Computed values

copper(II) bisulfate (P-1, no. 2); r2SCAN+U+rVV10; ρ 3.10 g cm⁻³; decomposition energy (negative if stable) 13 meV atom⁻¹
Be3SiPS2Cl3 (I212121); r2SCAN+rVV10; ρ 2.32 g cm⁻³; atomisation energy per atom 4.20 eV atom⁻¹
lutetium aluminum titanium oxide (Lu3Al3Ti2O12) (Ia-3d, no. 230); r2SCAN; ρ 6.65 g cm⁻³; decomposition energy (negative if stable) 31 meV atom⁻¹; atomisation energy per atom 6.84 eV atom⁻¹
Cu2GeO3 (Cc, no. 9); r2SCAN; ρ 5.52 g cm⁻³; decomposition energy (negative if stable) 182 meV atom⁻¹; atomisation energy per atom 4.35 eV atom⁻¹
Ag22Cu8TiTa8MoTe36Se4 (P-4); r2SCAN+rVV10; ρ 6.58 g cm⁻³; decomposition energy (negative if stable) 35 meV atom⁻¹; atomisation energy per atom 3.77 eV atom⁻¹
titanium cadmium aluminum arsenide (TiCdAl2As4) (I-4, no. 82); r2SCAN; ρ 4.38 g cm⁻³; decomposition energy (negative if stable) 151 meV atom⁻¹; atomisation energy per atom 3.52 eV atom⁻¹
hafnium tantalum boride (HfTa2B6) (P6/mmm, no. 191); PBEsol; ρ 12.10 g cm⁻³; decomposition energy (negative if stable) 16 meV atom⁻¹; DOS at the Fermi level 0.24 per eV per atom
Nb10ZnAl4 (I4/m); r2SCAN; ρ 7.05 g cm⁻³; decomposition energy (negative if stable) 159 meV atom⁻¹; atomisation energy per atom 5.51 eV atom⁻¹; DOS at the Fermi level 0.62 per eV per atom
TaW2Mo2 intermetallic (P4/nmm, no. 129); r2SCAN; ρ 15.23 g cm⁻³; decomposition energy (negative if stable) 7 meV atom⁻¹; atomisation energy per atom 7.15 eV atom⁻¹; DOS at the Fermi level 0.30 per eV per atom
lead hafnate (R3c, no. 161); r2SCAN; ρ 10.11 g cm⁻³; decomposition energy (negative if stable) 18 meV atom⁻¹; atomisation energy per atom 6.30 eV atom⁻¹
TaW7 intermetallic (Im-3m, no. 229); r2SCAN+rVV10; ρ 19.04 g cm⁻³; decomposition energy (negative if stable) 1 meV atom⁻¹; atomisation energy per atom 8.45 eV atom⁻¹; DOS at the Fermi level 0.36 per eV per atom
CsF2NbO5W (P1, no. 1); r2SCAN+rVV10; ρ 5.56 g cm⁻³; atomisation energy per atom 6.03 eV atom⁻¹
AgIn8Ga7Al16O48 (P2), no spin; HSE06; ρ 4.85 g cm⁻³
hexagonal GaInO3; LDA; ρ 6.89 g cm⁻³; decomposition energy (negative if stable) -4 meV atom⁻¹
Ir4KO24Sr7Ta4 (P1, no. 1); r2SCAN; ρ 8.34 g cm⁻³; decomposition energy (negative if stable) 10 meV atom⁻¹; atomisation energy per atom 6.16 eV atom⁻¹; DOS at the Fermi level 0.28 per eV per atom
Ta2Ni3Pd3 intermetallic (P4mm, no. 99); r2SCAN; ρ 13.03 g cm⁻³; decomposition energy (negative if stable) 44 meV atom⁻¹; atomisation energy per atom 5.64 eV atom⁻¹; DOS at the Fermi level 0.37 per eV per atom
niobium manganese iron silicide (Nb2Mn2FeSi) (Cmcm, no. 63); r2SCAN; ρ 7.71 g cm⁻³; decomposition energy (negative if stable) 18 meV atom⁻¹; atomisation energy per atom 5.11 eV atom⁻¹; DOS at the Fermi level 0.68 per eV per atom
B2HMoTeTi4 (P4/mbm, no. 127); r2SCAN; ρ 6.23 g cm⁻³; decomposition energy (negative if stable) 114 meV atom⁻¹; atomisation energy per atom 5.19 eV atom⁻¹; DOS at the Fermi level 0.41 per eV per atom
aluminum tungsten oxide (Al2WO6) (P42/mnm, no. 136); r2SCAN+U; ρ 6.40 g cm⁻³; decomposition energy (negative if stable) 4 meV atom⁻¹
Cu2TeI (R3m); rev-vdW-DF2; ρ 6.01 g cm⁻³; decomposition energy (negative if stable) 39 meV atom⁻¹; DOS at the Fermi level 0.49 per eV per atom
sodium osmium oxide (NaOsO3) (P21/m, no. 11); r2SCAN; ρ 7.99 g cm⁻³; decomposition energy (negative if stable) 6 meV atom⁻¹; atomisation energy per atom 4.98 eV atom⁻¹
Ba3Ge2SeSi2 (Pnma, no. 62); r2SCAN; ρ 4.46 g cm⁻³; decomposition energy (negative if stable) 15 meV atom⁻¹; atomisation energy per atom 4.20 eV atom⁻¹
manganese aluminum oxide (MnAl2O5) (C2/c, no. 15); r2SCAN; ρ 4.37 g cm⁻³; decomposition energy (negative if stable) 20 meV atom⁻¹; atomisation energy per atom 5.88 eV atom⁻¹
NiAl (Pnma); r2SCAN; ρ 5.98 g cm⁻³; atomisation energy per atom 4.69 eV atom⁻¹; DOS at the Fermi level 0.337 per eV per atom; vs experimental value: NiAl (Pm-3m): density 5.86 g/cm³
hcp Al (P63/mmc); r2SCAN; ρ 2.80 g cm⁻³; decomposition energy (negative if stable) 39 meV atom⁻¹; atomisation energy per atom 3.55 eV atom⁻¹; DOS at the Fermi level 0.39 per eV per atom; vs experimental value: Al (Fm-3m): cohesive energy 3.39 eV per atom (0 K); Al (fcc, Fm-3m): density 2.702 g/cm³ (293 K)
ordered Hf0.5Zr0.5I4 (P2/c, no. 13); r2SCAN; ρ 4.86 g cm⁻³; decomposition energy (negative if stable) 1 meV atom⁻¹; atomisation energy per atom 3.28 eV atom⁻¹
rubidium platinum rhodium selenide (RbPt2RhSe6) (P-31m, no. 162); r2SCAN+rVV10; ρ 6.12 g cm⁻³; decomposition energy (negative if stable) -8 meV atom⁻¹; atomisation energy per atom 4.14 eV atom⁻¹
wurtzite gallium(III) arsenide; r2SCAN; ρ 5.28 g cm⁻³; decomposition energy (negative if stable) 11 meV atom⁻¹; atomisation energy per atom 3.30 eV atom⁻¹; vs experimental value: GaAs (F-43m): density 5.31 g/cm³ (crystalline), cohesive energy 651 kJ/mol (298 K, from formation enthalpies)
Y3Rh8Ga3 intermetallic (Pm-3m, no. 221); r2SCAN; ρ 8.74 g cm⁻³; atomisation energy per atom 5.13 eV atom⁻¹; DOS at the Fermi level 0.431 per eV per atom
rhombohedral praseodymium aluminate; r2SCAN; ρ 6.67 g cm⁻³
bismuth magnesium tantalum oxide (BiMg2TaO6) (R3, no. 146); r2SCAN; ρ 7.48 g cm⁻³; decomposition energy (negative if stable) 75 meV atom⁻¹; atomisation energy per atom 5.64 eV atom⁻¹
Hf3N2Sb (P63/mmc, no. 194); r2SCAN; ρ 12.76 g cm⁻³; decomposition energy (negative if stable) 202 meV atom⁻¹; atomisation energy per atom 6.49 eV atom⁻¹; DOS at the Fermi level 0.46 per eV per atom